Computed values

r2SCAN+rVV10 gives the reaction SiH2(g) → SiH2* (addition to dangling bonds; the Si atom bridges the two sites) at two neighbouring rebonded atoms at a step's foot (bare Si and bare Si) on Si(001)-(2×1):H surface with SB steps of the rebonded type, bare only at the reaction site (4.73 nm² cell) a length of the new Si-Si bond in the product (shorter of two) of 2.41 Å and a length of the new Si-Si bond in the product (longer of two) of 2.41 Å.